formula  space group  case  method  remark  result
reaction MeCpH* → (MeCp)* + H* on Si-terminated PtSi(011) (axes b < a < c)  -  MeCpH: 1-methylcyclopentadiene  harmonic transition-state theory on rev-vdW-DF2  this method missed its lab check on barriers  log10 of the forward rate constant in s⁻¹ (200 °C) 2.2; log10 of the forward rate constant in s⁻¹ (300 °C) 4.3; log10 of the forward rate constant in s⁻¹ (400 °C) 5.9; log10 of the backward rate constant in s⁻¹ (300 °C, per site at unit coverages) 4.3; log10 of the reaction probability per collision from the gas (300 °C) 0.0
beta-N4Si3  -  carbon–carbon complex (C_{Si}–C_{N}), charge 0, spin 1/2, on the N site with 3 Si at a mean 1.73 Å, about Cs symmetry, nucleus: N with 3 Si at 1.73 to 1.74 Å, 2.85 Å from the atom with the most spin, mean of 2 alike  DD-PBE0 on HSE06 geometries  -  isotropic ¹⁴N hyperfine coupling a 5.94 MHz; axial ¹⁴N hyperfine coupling b (A∥ = a + 2b) 2.95 MHz; quadrupole coupling eQVzz/h of ¹⁴N -2.00 MHz; net spin on the atom (in its Voronoi cell) 0.052 electrons
bare monoclinic ZrO2(-111)  -  surface Zr atom (bonded to 6 O, and to N of the adsorbate; 0.9 Å below the adsorbate-free surface's top heavy atom; one of 3 alike) beside the adsorbed product of the step Hf(NMe2)4 → Hf(NMe2)3* + NMe2*, coverage 0.75 per nm²  PBEsol ΔSCF on r2SCAN+rVV10 geometries  its lab check passed, but had no case like this; its calibration, in a metal, may not carry over; the product may have lower forms; less sure for a transition metal in a compound  core-level Zr 3d5/2 binding energy (from the vacuum level of the adsorbate-free surface, calibrated to one measured line) 186.29 eV
a-InGaZnO4 (low density, 5.24 g/cc)  -  O atom (of a hydroxyl; neighbours Zn at 2.15 Å (which has 5 O), In at 2.21 Å (6 O), In at 2.31 Å (5 O); H at 0.967 Å; 0.97 Å from the defect) at interstitial H (charge -1; as a hydroxyl; nearest metals Zn at 2.6 Å, In at 2.7 Å, In at 2.7 Å, Ga at 3.0 Å and Ga at 3.3 Å)  LAK on r2SCAN geometries  such values missed their lab check; a learned potential made the glass; metals trap two of the electrons, and in HSE06 such forms are almost never as stable as charge +1; includes a lasting rearrangement of the glass  quadrupole coupling C_Q of ¹⁷O -6.86 MHz; field-gradient asymmetry η 0.16
amorphous hydrogenated silicon carbonitride (a-SiCN:H) containing 39 at.% hydrogen (Si36N22C28H54 model)  -  reaction Si-C + HBr → Si-Br + H-C of one molecule with one Si-C bond, minimum encountered when sampling such bonds  PBE0-D3(BJ) on r2SCAN+rVV10 geometries  the same calculation in r2SCAN+rVV10 missed its lab check on reaction energies; the glass is a bond-switching model  reaction energy (from the free gas and the empty glass, negative if favourable) -1.58 eV
amorphous In-Zn oxide (In:Zn = 1:3)  -  In atom (bonded to 6 O at 2.05 to 2.57 Å), defect-free, quenched sample 3  HSE06 on r2SCAN geometries  such values missed their lab check, which had only other elements; a learned potential made the glass  quadrupole coupling C_Q of ¹¹⁵In -313 MHz
a-In–Ga–Zn–O with cation ratio In:Ga:Zn = 1:3:6  -  In atom (bonded to 6 O; 3.78 Å from the defect) at an O vacancy (charge 0; the missing O was bonded to 1 Ga and 3 Zn; nearest metals Zn at 1.5 Å, Zn at 1.6 Å, Zn at 1.9 Å, Ga at 2.6 Å and Zn at 3.1 Å)  r²SCAN  not checked against measurements; a learned potential made the glass; includes a lasting rearrangement of the glass; with the core hole its sign may differ  initial-state In 1s binding-energy shift (relative to its element's mean in the defect-free film) -0.29 eV; initial-state In 1s binding-energy shift (relative to the same atom without the defect) -0.10 eV
Sc-Pd compound Sc2Pd  Fd-3m, no. 227  cell and coordinates from the r²SCAN meta-GGA  r2SCAN + spin-orbit coupling  it has a gap, or nearly one, in some functional, so may be no metal  ballistic conductance per area (across the (001) plane) 0.120 ×10¹⁵ S/m²; ballistic conductance per area (across the (110) plane) 0.118 ×10¹⁵ S/m²; ballistic conductance per area (across the (111) plane) 0.121 ×10¹⁵ S/m²
methylated a-SiO2 (SiOCH model) with 2.8 Si-CH3 and 1.4 OH per nm²  -  reaction O-H* + HfCpCl3 → O-HfCl3* + CpH (HfCpCl3 = trichloro(cyclopentadienyl)hafnium), 1.45 nm² of surface per supercell  ωB97M-V//r2SCAN+rVV10  not checked against measurements; one patch of a glass that a learned potential made; the slab may have a lower form  reaction energy (from the separated reactants to the adsorbed products) -0.80 eV; reaction energy (from the separated reactants to the separated products) -0.06 eV; reaction energy (from the separated reactants to the separated products, with the surface annealed) -0.17 eV; desorption energy of the gaseous product 0.74 eV
gas-phase dissociative electron attachment e⁻ + GeF4(NHMe2) → GeF3(NHMe2) + F⁻  -  -  B2GP-PLYP-D3(BJ)//ωB97X-D3(BJ)  not checked against measurements  thermochemical threshold energy at 0 K 1.98 eV
cubic In2O3  -  vacancy–magnesium complex (Vac_{In}–Mg_{In}), charge -1, spin 1/2, on the In site with 6 O at a mean 2.18 Å and the In site with 6 O at a mean 2.19 Å, about C1 symmetry, nucleus: O with 1 Mg at 2.15 Å and 3 In at 2.17 to 2.20 Å, 2.78 Å from the atom with the most spin  DD-PBE0 on HSE06 geometries  -  isotropic ¹⁷O hyperfine coupling a -4.93 MHz; axial ¹⁷O hyperfine coupling b (A∥ = a + 2b) -3.08 MHz; quadrupole coupling eQVzz/h of ¹⁷O 1.86 MHz; net spin on the atom (in its Voronoi cell) 0.016 electrons
N vacancy in a stack of monoclinic HfO2(001) sandwiched between TiN(111) electrodes  -  N = 6.3×10¹³ cm⁻², inside the electrode at 3.5 Å from interface 1, first shell of 6 Ti  HSE  one site in one model; only its sign was checked against measurements  shift of the electron barrier (positive if the effective work function rises) 0.00 eV
gaseous Rh(SiH3)(CO)3  -  name: tricarbonyl(silyl)rhodium  binary-encounter-Bethe (BEB) theory on Hartree-Fock orbitals with an ωB97M-V threshold  not checked against measurements; Hartree-Fock's electronic state may differ from DFT's  peak total electron-impact ionization cross section 16.7 Å²; electron energy at the peak of the ionization cross section 84 eV
RhCl(CO)2···SiH3N(CH3)2 reactant complex on the gas-phase ligand-exchange pathway to Rh(N(CH3)2)(CO)2 + SiH3Cl  -  spin-zero state  ωB97X-D3(BJ)  -  Rh-Cl distance (bond that the reaction breaks) 2.33 Å; Rh-Cl Mayer bond order (bond that the reaction breaks) 0.66; Si-N distance (bond that the reaction breaks) 1.81 Å; Si-N Mayer bond order (bond that the reaction breaks) 0.83; Rh-N distance (bond that the reaction forms) 2.17 Å; Rh-N Mayer bond order (bond that the reaction forms) 0.30
fluorine-terminated m-HfO2(-111) with a F surface density of 18.3 nm⁻²  -  reaction Hf* + 4 F* + Sn(acac)2(g) → Hf vacancy + HfF3(acac)(g) + SnF(acac)(g) at a top Hf atom (originally bonded to already come out onto the surface, 6.3 Å from its site, and has 6 F), surface: rebuilt, cell area: 1.31 nm²  r2SCAN+rVV10  this method missed its lab check on which materials etch; the surface has many rebuilt forms, and lower ones may exist; the surface is metastable, as it has a lower form  overall reaction energy per atom removed 2.32 eV
Zr2Al  I4/mcm  averaged over orientations, single crystal with fully diffuse surfaces  RPBE + a Boltzmann size-effect model  not checked against measurements; its bulk resistivity comes from a calculation that missed its lab check  square-wire resistivity at 295 K (5 nm wide) 77.9 μΩ cm; square-wire resistivity at 295 K (10 nm wide) 64.4 μΩ cm; square-wire resistivity at 295 K (20 nm wide) 58.1 μΩ cm; square-wire resistivity at 295 K (50 nm wide) 54.5 μΩ cm
chromium-doped tetragonal ZrO2 (space group P42/nmc) with Cr on 6.25% of its cation sites and compensating vacancies on 1.56% of its O sites  -  fully relaxed Zr30Cr2O63 supercell, one special quasi-random structure  LDA  the same calculation in r2SCAN+rVV10 missed its lab check  energy relative to the polar Pca21 phase 11.3 meV per formula unit
a-Ga-Zn-O (cation ratio Ga:Zn = 5:1)  -  O atom (neighbours Ga at 1.82 Å (which has 4 O), Ga at 1.91 Å (4 O), Ga at 2.06 Å (6 O); 2.67 Å from the defect) at an O vacancy (charge 0; the missing O was bonded to 3 Ga; nearest metals Ga at 1.6 Å, Ga at 1.6 Å, Ga at 2.3 Å, Ga at 3.3 Å and Ga at 3.7 Å)  LAK on r2SCAN geometries  such values missed their lab check; a learned potential made the glass  quadrupole coupling C_Q of ¹⁷O 5.21 MHz; field-gradient asymmetry η 0.37
CH3Br on the silicon-terminated (021) surface of C49-phase TiSi2 (lattice parameters a < c < b)  -  -  detailed balance with unit sticking on r2SCAN+rVV10//rev-vdW-DF2  the same calculation in rev-vdW-DF2 missed its lab check on binding energies  log10 of the desorption rate constant in s⁻¹ (200 °C) 11.8; log10 of the desorption rate constant in s⁻¹ (300 °C) 12.3; log10 of the desorption rate constant in s⁻¹ (400 °C) 12.6
NH on the Si-terminated (110) surface of Mo3Si  -  -  RPBE//rev-vdW-DF2  the same calculation in rev-vdW-DF2 missed its lab check  formation energy (against NH3(g) and H2(g)) 0.12 eV
Al(iPr-amd)I adsorbed on Al/Ni-terminated NiAl(110)  -  iPr-amd: N,N'-diisopropylacetamidinate  RPBE//rev-vdW-DF2  the same calculation in rev-vdW-DF2 missed its lab check; a bond is so stretched that an adsorbate may be little more than its pieces; some starts fell apart, so it may be short-lived  formation energy (against Al(s), CH4(g), NH3(g), HI(g) and H2(g)) 6.04 eV
a-In-Ga-O (cation ratio In:Ga = 1:5)  -  Ga atom (neighbours O at 1.87, 1.91, 2.00 and 2.09 Å; H at 1.59 Å; nearest metal Ga at 3.01 Å; 1.59 Å from the defect) at an O vacancy holding two H (charge 0; as two H on metals; the missing O was bonded to 1 In and 3 Ga; nearest metals Ga at 2.1 Å, Ga at 2.1 Å, In at 2.3 Å, Ga at 2.8 Å and In at 3.5 Å)  LAK on r2SCAN geometries  such values missed their lab check; a learned potential made the glass  quadrupole coupling C_Q of ⁷¹Ga -26.3 MHz; field-gradient asymmetry η 0.11
Si-I  -  carbon–antimony complex (C_{i}–Sb_{Si}), charge +2, spin 1/2, about Cs symmetry, nucleus: Sb with 4 Si at 2.57 to 2.68 Å, part of the defect, 3.86 Å from the atom with the most spin  HSE  the isotropic part lacks core polarization  isotropic ¹²¹Sb hyperfine coupling a -17.5 MHz; axial ¹²¹Sb hyperfine coupling b (A∥ = a + 2b) 0.79 MHz
the gas-phase reaction GeMe2F2 → GeMe2F + F  -  -  r2SCAN-D4//PBE0-D3(BJ)  -  bond dissociation enthalpy at 298 K 550.1 kJ/mol